{"compound": "monoclinic hafnia", "space_group": "No. 14", "system": "F–In defect pair (F_O–In_Hf), charge -1, spin 1/2, on the O site with 3 Hf at a mean 2.08 Å, about C1 symmetry, nucleus: Hf with 7 O at 2.06 to 2.24 Å, 4.01 Å from the atom with the most spin", "method": "DD-PBE0 on HSE06 geometries", "remark": "this charge is never the stable one; the isotropic part lacks core polarization", "Hf-177 isotropic HFCC [MHz]": 8.32, "¹⁷⁷Hf dipolar HFC A_dip (A∥ = A_iso + 2A_dip) [MHz]": 0.74}
{"compound": "a-InZnO (In:Zn = 1:2)", "system": "Zn atom (bonded to 4 O; 2.63 Å from the defect) at interstitial H (charge +1; as a hydroxyl; nearest metals Zn at 2.3 Å, Zn at 2.4 Å, Zn at 2.6 Å, Zn at 2.6 Å and Zn at 2.6 Å)", "method": "LAK on r2SCAN geometries", "remark": "such values missed their lab check; a learned potential made the glass", "electric quadrupole interaction constant C_Q(⁶⁷Zn) [MHz]": 21.0}
{"compound": "gas-phase dissociation Pt(CO)3(PMe3)⁺ → Pt(CO)2(PMe3)⁺ + CO", "method": "ωB97M-V//ωB97X-D3(BJ)", "remark": "not checked against measurements", "0 K dissociation energy [eV]": 0.54}
{"compound": "reaction Hf(N(CH3)2)4(NH)* + H* → Hf(N(CH3)2)3(NH)* + HN(CH3)2* on Hf/N-terminated HfN(100)", "method": "rev-vdW-DF2", "remark": "this method puts whole depositions too far uphill", "surface reaction energy ΔE, each adsorbate in its own cell [eV]": 0.18}
{"compound": "Si3N4 with an overlayer of SiO2", "system": "N atom (bonded to 2 Si at 1.61 to 1.64 Å with an angle of 117°; 0.0 Å from the defect's centre; 4.4 Å into the amorphous Si3N4 from the interface) at an N dangling bond (backed by two Si) (charge -1; 4.4 Å into the amorphous Si3N4 from the interface) in a stack", "method": "r2SCAN ΔSCF on HSE06 geometries", "remark": "atoms' shifts narrowly missed their lab check; one small model of the interface", "N 1s CLS vs. mean BE inside defect-free a-Si3N4 [eV]": -2.58}
{"compound": "clean Cu(111)", "system": "ordered monolayer of the phosphonic acid C6H2F5O3P (R-PO(OH)2 → RPO3H* + ½ H2, R = pentafluorophenyl), 3.64 molecules per square nanometre, with 2 in the computational cell", "method": "r2SCAN+rVV10 on rev-vdW-DF2 geometries", "remark": "this kind of calculation missed its lab check; such changes were mostly too negative", "work function change upon coating [eV]": 0.15}
{"compound": "AlN(10-10), with one OH on each top Al and one H on each top N", "system": "surface O atom (bonded to H and Al, and to Ga of the adsorbate; donating an H bond to O; level with the adsorbate-free surface's top heavy atom) beside intact adsorbed GaMe3, coverage 1.08 per nm²", "method": "r2SCAN ΔSCF on r2SCAN+rVV10 geometries", "remark": "its lab check passed, but had no case like this; the surface is metastable, as it has a lower form", "O 1s binding energy (referenced to the vacuum level of the adsorbate-free surface, calibrated to one measured line) [eV]": 536.56}
{"compound": "the reaction Si(CH3)2(CHCH2)* → Si(CH3)(CHCH2)* + CH3* on Al/Cu-terminated η2-CuAl(001) (axes b < c < a)", "method": "harmonic transition-state theory on RPBE//rev-vdW-DF2", "remark": "the saddle has no imaginary mode on a rigid slab; the surface itself rearranges", "log10(k_1/s⁻¹), forward step, T = 200 °C": 0.6, "log10(k_1/s⁻¹), forward step, T = 300 °C": 2.8, "log10(k_1/s⁻¹), forward step, T = 400 °C": 4.3, "log₁₀(k_−1/s⁻¹), reverse step, per site with θ = 1 for each reacting adsorbate, T = 300 °C": 3.5}